DFT results

Q: What does r2SCAN+rVV10 give for the (10-1) face of Zr11Te8 (zirconium telluride) (P2/m, No. 10)?
A: The specific surface energy is 0.46 J/m².

Q: What does PBE give for the (01-12) face of intermetallic PdCu2 (P-3m1, No. 164)?
A: The specific surface energy is 1.43 J/m².

Task: estimate the PBE result for the (100) face of intermetallic ZrHg3 (Pm-3m, No. 221).
Answer: specific surface energy 0.83 J/m²

Q: What does PBE give for the (210) face of intermetallic LaPd (Pm-3m, No. 221) (remark: perhaps lowered by a distortion)?
A: The specific surface energy is 0.84 J/m².

Q: What does r2SCAN give for the (100) face of SrNiN (strontium nickel nitride) (P4_2/mmc, No. 131)?
A: The specific surface energy is 1.27 J/m².

Q: What does r2SCAN give for the (102) face of CaPtAl4Si2 (calcium platinum aluminum silicide) (P4/mmm, No. 123)?
A: The specific surface energy is 0.85 J/m².

Task: estimate the r2SCAN result for the (0001) face of YCu2PbP2 (yttrium copper lead phosphide) (P-3m1, No. 164) (another cut).
Answer: specific surface energy 0.49 J/m²

Q: What does PBE give for the (110) surface of PaRu3 (Pm-3m)?
A: The specific surface energy is 2.15 J/m².